Computed values

At the r2SCAN level, Mn₂Ir(021) surface [Cmcm, orthorhombic] shows a surface energy γ of 2.05 J/m^2.
At the r2SCAN level, MnSc₂S₄(211) surface [Imma, orthorhombic] shows a surface energy γ of 0.65 J/m^2.
At the r2SCAN level, the (211) surface of Ti7Mn8Sn5 [I4/m] shows a surface energy γ of 1.53 J/m^2.
According to PBEsol, the (100) facet of PrH₃ (praseodymium trihydride) [Pnnm, orthorhombic] has a surface energy γ of 0.92 J/m^2.
At the r2SCAN level, Ti₃BO(021) surface [Pnma, orthorhombic] shows a surface energy γ of 2.41 J/m^2.
At the r2SCAN level, TaMn₂Fe₆(112) surface [I4₁/amd, tetragonal] shows a surface energy γ of 2.39 J/m^2.
At the r2SCAN level, Mn₅CoGe₂(001) surface [Amm2, orthorhombic] shows a surface energy γ of 1.33 J/m^2.
At the r²SCAN+rVV10 level, the (110) surface of CsRb2TlAt4 [Pmm2] (remark: perhaps lowered by a distortion) shows a surface energy γ of 0.17 J/m^2.
According to r2SCAN, D03 Fe₃Ni(211) surface has a surface energy γ of 2.55 J/m^2.
At the r²SCAN+rVV10 level, CsK₂As(100) surface [Fm-3m, cubic] shows a surface energy γ of 0.36 J/m^2.
According to r2SCAN, Mn₄Co(10-14) surface [R-3m, rhombohedral] has a surface energy γ of 1.88 J/m^2.
At the r2SCAN level, YThCrCoSi₄(110) surface [Pmmn, orthorhombic] shows a surface energy γ of 1.62 J/m^2.